BGaAlP3 in P3m1, no. 156 was studied in HSE, where its calculated VBM–CBM gap equals 1.7 eV.
Au2HgSiTe4 in I-42m was studied in r²SCAN, where its min. optical phonon freq. at Γ (imag. as negative) equals 10.16 cm-1.